Computed values

an isolated pair of neutral He and Y atoms, lowest electronic state found, classical scattering by the repulsive part of the potential, Y striking He at rest, by laboratory energy / scalar-relativistic r2SCAN (remark: not checked against measurements) / cross-section for nuclear stopping at an energy of 2321 eV 321 eV Å² / cross-section for nuclear stopping at an energy of 6964 eV 467 eV Å² / cross-section for nuclear stopping at an energy of 23212 eV 587 eV Å² / cross-section for nuclear stopping at an energy of 69636 eV 604 eV Å²
an isolated pair of neutral Rh and Hg atoms, lowest electronic state found, classical scattering by the repulsive part of the potential, Rh striking Hg at rest, by laboratory energy / scalar-relativistic r2SCAN (remark: not checked against measurements) / cross-section for nuclear stopping at an energy of 151 eV 375 eV Å² / cross-section for nuclear stopping at an energy of 454 eV 732 eV Å² / cross-section for nuclear stopping at an energy of 1513 eV 1420 eV Å² / cross-section for nuclear stopping at an energy of 4539 eV 2400 eV Å²
isolated neutral Tc–Rh diatomic system, projectile: Tc, target: Rh at rest, energy: lab frame, scattering: classical, potential: repulsive part, state: lowest found / scalar-relativistic r2SCAN (remark: not checked against measurements) / cross-section for nuclear stopping at an energy of 195 eV 434 eV Å² / cross-section for nuclear stopping at an energy of 585 eV 879 eV Å² / cross-section for nuclear stopping at an energy of 1951 eV 1740 eV Å² / cross-section for nuclear stopping at an energy of 5854 eV 2830 eV Å²
isolated neutral Sc–Rb diatomic system, projectile: Sc, target: Rb at rest, energy: lab frame, scattering: classical, potential: repulsive part, state: lowest found / scalar-relativistic r2SCAN (remark: not checked against measurements) / cross-section for nuclear stopping at an energy of 153 eV 300 eV Å² / cross-section for nuclear stopping at an energy of 458 eV 526 eV Å² / cross-section for nuclear stopping at an energy of 1526 eV 866 eV Å² / cross-section for nuclear stopping at an energy of 4578 eV 1250 eV Å²
isolated neutral Ga–Rh diatomic system, projectile: Rh, target: Ga at rest, energy: lab frame, scattering: classical, potential: repulsive part, state: lowest found / scalar-relativistic r2SCAN (remark: not checked against measurements) / cross-section for nuclear stopping at an energy of 248 eV 506 eV Å² / cross-section for nuclear stopping at an energy of 743 eV 966 eV Å² / cross-section for nuclear stopping at an energy of 2476 eV 1750 eV Å² / cross-section for nuclear stopping at an energy of 7428 eV 2850 eV Å²
isolated neutral Rh–La diatomic system, projectile: Rh, target: La at rest, energy: lab frame, scattering: classical, potential: repulsive part, state: lowest found / scalar-relativistic r2SCAN (remark: not checked against measurements) / cross-section for nuclear stopping at an energy of 174 eV 420 eV Å² / cross-section for nuclear stopping at an energy of 522 eV 867 eV Å² / cross-section for nuclear stopping at an energy of 1741 eV 1690 eV Å² / cross-section for nuclear stopping at an energy of 5222 eV 2770 eV Å²
isolated neutral S–Ru diatomic system, projectile: S, target: Ru at rest, energy: lab frame, scattering: classical, potential: repulsive part, state: lowest found / scalar-relativistic r2SCAN (remark: not checked against measurements) / cross-section for nuclear stopping at an energy of 132 eV 176 eV Å² / cross-section for nuclear stopping at an energy of 395 eV 335 eV Å² / cross-section for nuclear stopping at an energy of 1317 eV 579 eV Å² / cross-section for nuclear stopping at an energy of 3952 eV 840 eV Å²
isolated neutral Y–Rh diatomic system, projectile: Y, target: Rh at rest, energy: lab frame, scattering: classical, potential: repulsive part, state: lowest found / scalar-relativistic r2SCAN (remark: not checked against measurements) / cross-section for nuclear stopping at an energy of 186 eV 412 eV Å² / cross-section for nuclear stopping at an energy of 559 eV 832 eV Å² / cross-section for nuclear stopping at an energy of 1864 eV 1610 eV Å² / cross-section for nuclear stopping at an energy of 5592 eV 2540 eV Å²
an isolated pair of neutral V and Ir atoms, lowest electronic state found, classical scattering by the repulsive part of the potential, V striking Ir at rest, by laboratory energy / scalar-relativistic r2SCAN (remark: not checked against measurements) / cross-section for nuclear stopping at an energy of 127 eV 166 eV Å² / cross-section for nuclear stopping at an energy of 380 eV 332 eV Å² / cross-section for nuclear stopping at an energy of 1265 eV 644 eV Å² / cross-section for nuclear stopping at an energy of 3795 eV 1050 eV Å²
isolated neutral Ni–Kr diatomic system, projectile: Ni, target: Kr at rest, energy: lab frame, scattering: classical, potential: repulsive part, state: lowest found / scalar-relativistic r2SCAN (remark: not checked against measurements) / cross-section for nuclear stopping at an energy of 170 eV 303 eV Å² / cross-section for nuclear stopping at an energy of 510 eV 579 eV Å² / cross-section for nuclear stopping at an energy of 1700 eV 1090 eV Å² / cross-section for nuclear stopping at an energy of 5101 eV 1670 eV Å²
an isolated pair of neutral K and Mn atoms, lowest electronic state found, classical scattering by the repulsive part of the potential, Mn striking K at rest, by laboratory energy / scalar-relativistic r2SCAN (remark: not checked against measurements) / cross-section for nuclear stopping at an energy of 241 eV 370 eV Å² / cross-section for nuclear stopping at an energy of 722 eV 641 eV Å² / cross-section for nuclear stopping at an energy of 2405 eV 1120 eV Å² / cross-section for nuclear stopping at an energy of 7215 eV 1590 eV Å²
an isolated pair of neutral Mo and Ag atoms, lowest electronic state found, classical scattering by the repulsive part of the potential, Mo striking Ag at rest, by laboratory energy / scalar-relativistic r2SCAN (remark: not checked against measurements) / cross-section for nuclear stopping at an energy of 189 eV 458 eV Å² / cross-section for nuclear stopping at an energy of 567 eV 881 eV Å² / cross-section for nuclear stopping at an energy of 1890 eV 1700 eV Å² / cross-section for nuclear stopping at an energy of 5669 eV 2770 eV Å²
isolated neutral He–Zr diatomic system, projectile: He, target: Zr at rest, energy: lab frame, scattering: classical, potential: repulsive part, state: lowest found / scalar-relativistic r2SCAN (remark: not checked against measurements) / cross-section for nuclear stopping at an energy of 104 eV 13.9 eV Å² / cross-section for nuclear stopping at an energy of 313 eV 20.6 eV Å² / cross-section for nuclear stopping at an energy of 1044 eV 26.4 eV Å² / cross-section for nuclear stopping at an energy of 3132 eV 27.1 eV Å²
isolated neutral Te–Os diatomic system, projectile: Os, target: Te at rest, energy: lab frame, scattering: classical, potential: repulsive part, state: lowest found / scalar-relativistic r2SCAN (remark: not checked against measurements) / cross-section for nuclear stopping at an energy of 249 eV 681 eV Å² / cross-section for nuclear stopping at an energy of 747 eV 1350 eV Å² / cross-section for nuclear stopping at an energy of 2491 eV 2590 eV Å² / cross-section for nuclear stopping at an energy of 7472 eV 4370 eV Å²
isolated neutral Zn–Lu diatomic system, projectile: Lu, target: Zn at rest, energy: lab frame, scattering: classical, potential: repulsive part, state: lowest found / scalar-relativistic r2SCAN (remark: not checked against measurements) / cross-section for nuclear stopping at an energy of 368 eV 626 eV Å² / cross-section for nuclear stopping at an energy of 1103 eV 1200 eV Å² / cross-section for nuclear stopping at an energy of 3676 eV 2300 eV Å² / cross-section for nuclear stopping at an energy of 11028 eV 3890 eV Å²
isolated neutral Zr–Xe diatomic system, projectile: Xe, target: Zr at rest, energy: lab frame, scattering: classical, potential: repulsive part, state: lowest found / scalar-relativistic r2SCAN (remark: not checked against measurements) / cross-section for nuclear stopping at an energy of 244 eV 706 eV Å² / cross-section for nuclear stopping at an energy of 732 eV 1290 eV Å² / cross-section for nuclear stopping at an energy of 2439 eV 2280 eV Å² / cross-section for nuclear stopping at an energy of 7318 eV 3650 eV Å²
isolated neutral Kr–Hg diatomic system, projectile: Kr, target: Hg at rest, energy: lab frame, scattering: classical, potential: repulsive part, state: lowest found / scalar-relativistic r2SCAN (remark: not checked against measurements) / cross-section for nuclear stopping at an energy of 142 eV 314 eV Å² / cross-section for nuclear stopping at an energy of 425 eV 600 eV Å² / cross-section for nuclear stopping at an energy of 1418 eV 1140 eV Å² / cross-section for nuclear stopping at an energy of 4253 eV 1870 eV Å²
an isolated pair of neutral V and Ga atoms, lowest electronic state found, classical scattering by the repulsive part of the potential, Ga striking V at rest, by laboratory energy / scalar-relativistic r2SCAN (remark: not checked against measurements) / cross-section for nuclear stopping at an energy of 237 eV 414 eV Å² / cross-section for nuclear stopping at an energy of 711 eV 744 eV Å² / cross-section for nuclear stopping at an energy of 2369 eV 1260 eV Å² / cross-section for nuclear stopping at an energy of 7106 eV 1960 eV Å²
isolated neutral Mo–Cd diatomic system, projectile: Cd, target: Mo at rest, energy: lab frame, scattering: classical, potential: repulsive part, state: lowest found / scalar-relativistic r2SCAN (remark: not checked against measurements) / cross-section for nuclear stopping at an energy of 217 eV 554 eV Å² / cross-section for nuclear stopping at an energy of 651 eV 1040 eV Å² / cross-section for nuclear stopping at an energy of 2172 eV 1970 eV Å² / cross-section for nuclear stopping at an energy of 6515 eV 3220 eV Å²
isolated neutral Hf–Re diatomic system, projectile: Hf, target: Re at rest, energy: lab frame, scattering: classical, potential: repulsive part, state: lowest found / scalar-relativistic r2SCAN (remark: not checked against measurements) / cross-section for nuclear stopping at an energy of 196 eV 481 eV Å² / cross-section for nuclear stopping at an energy of 588 eV 1000 eV Å² / cross-section for nuclear stopping at an energy of 1959 eV 2050 eV Å² / cross-section for nuclear stopping at an energy of 5876 eV 3680 eV Å²
isolated neutral Sr–Ru diatomic system, projectile: Sr, target: Ru at rest, energy: lab frame, scattering: classical, potential: repulsive part, state: lowest found / scalar-relativistic r2SCAN (remark: not checked against measurements) / cross-section for nuclear stopping at an energy of 187 eV 421 eV Å² / cross-section for nuclear stopping at an energy of 560 eV 836 eV Å² / cross-section for nuclear stopping at an energy of 1867 eV 1580 eV Å² / cross-section for nuclear stopping at an energy of 5601 eV 2470 eV Å²
Co + Co system (two neutral atoms in free space), lowest electronic state found, classical scattering by the repulsive part of the potential, Co striking Co at rest, by laboratory energy / scalar-relativistic r2SCAN (remark: not checked against measurements) / cross-section for nuclear stopping at an energy of 200 eV 304 eV Å² / cross-section for nuclear stopping at an energy of 600 eV 572 eV Å² / cross-section for nuclear stopping at an energy of 2000 eV 1040 eV Å² / cross-section for nuclear stopping at an energy of 6000 eV 1670 eV Å²
isolated neutral H–Cu diatomic system, projectile: Cu, target: H at rest, energy: lab frame, scattering: classical, potential: repulsive part, state: lowest found / scalar-relativistic r2SCAN (remark: not checked against measurements) / cross-section for nuclear stopping at an energy of 6404 eV 140 eV Å² / cross-section for nuclear stopping at an energy of 19212 eV 201 eV Å² / cross-section for nuclear stopping at an energy of 64042 eV 246 eV Å² / cross-section for nuclear stopping at an energy of 192125 eV 224 eV Å²
isolated neutral B–Mg diatomic system, projectile: B, target: Mg at rest, energy: lab frame, scattering: classical, potential: repulsive part, state: lowest found / scalar-relativistic r2SCAN (remark: not checked against measurements) / cross-section for nuclear stopping at an energy of 144 eV 97.6 eV Å² / cross-section for nuclear stopping at an energy of 433 eV 142 eV Å² / cross-section for nuclear stopping at an energy of 1445 eV 183 eV Å² / cross-section for nuclear stopping at an energy of 4334 eV 178 eV Å²